Simulation summary

crystal & symmetry & case & theory & work function [eV] \\
\hline
Y$_{3}$IrAu$_{2}$In$_{3}$ & P$\bar{6}$2m, #189 & (10$\bar{1}$0) facet, slab thickness = 13.2 Å & vdW-DF-C09 & 3.09 \\
Sc$_{5}$CN$_{4}$ & I4/m, #87 & (001) facet, slab thickness = 9.0 Å & rev-vdW-DF2 & 4.36 \\
Ga$_{6}$Sn & P4/nbm, #125 & (101) facet, slab thickness = 4.7 Å & hybrid DFT (HSE06) & 4.25 \\
Li$_{2}$NiO$_{2}$ & - & (0001) film, roughly 10 Å in thickness, outermost Li sites occupied by Ag & hybrid DFT (HSE06) & 4.29 \\